We ran PBEsol on LaRe2B2 (space group I4/mmm, #139) and found that its volume is 17 Å^3/atom. We ran PBEsol on MgBi2N (space group P6_3/mmc, #194) (remark: doubtful) and found that its density of states within about 0.2 eV of the Fermi energy is 0.398 states/eV per atom. When MnFe2Pt2Ni5 (space group P4mm) (-3.6% uniaxial strain along [001]) is calculated with AM05, the density of states within about 0.2 eV of the Fermi energy is 1.314 states/eV per atom, the spin polarisation in the vicinity of the Fermi level is -36.80 % and the max. atomic spin moment m_s is 3.250 Bohr magnetons. When MoSeTe (space group P1, #1) is calculated with rev-vdW-DF2, the volume is 24 Å^3/atom. When Ti5WMn4 (space group P4/mmm, #123) (pressurized to 4 GPa) is calculated with r2SCAN+SOC, the volume is 13 Å^3/atom. We ran MACE-MPA-0 (machine-learned potential) on Zr5Se4 (space group I4/m, #87) (remark: without LO-TO splitting) and found that its highest optical phonon frequency at Γ is 193 cm-1. We ran PBEsol on Cd3ZnTe2Se2 (space group P1) and found that its volume is 29 Å^3/atom. We ran PBEsol+SOC on Na2AlNiO4 (space group P2/m, #10) (remark: not the ground state) and found that its max. atomic spin moment m_s is 0.763 Bohr magnetons and its maximum absolute m_orb over all atomic sites is 0.043 Bohr magnetons. When AlSCl (space group R3m, #160) (+0.8% uniaxial deformation along [11-20]) is calculated with rev-vdW-DF2, the volume is 23 Å^3/atom. We ran r2SCAN on Sn7Ge5 (space group Cm, #8) and found that its density of states within about 0.4 eV of the Fermi energy is 0.370 states/eV per atom. We ran r2SCAN on Pd2Au8InSn (space group P-1) (-2.25% biaxial strain in the (001) plane, other dimensions held) (remark: doubtful) and found that its strain-induced change in total energy is 17.98 meV per atom. When Ni2GaS3 (space group Cc, #9) is calculated with PET-OMat-S (machine-learned potential), the volume is 17 Å^3/atom.